Calculated properties

At the r2SCAN level, Cd2MgZn3S6 (space group P1) shows a calculated minimum direct energy gap of 2.373 eV.
According to LDA, GeS5SeSn2 (space group P3m1) (same cell size and shape as Sn2PtS5Se) has a calculated minimum direct energy gap of 0.582 eV.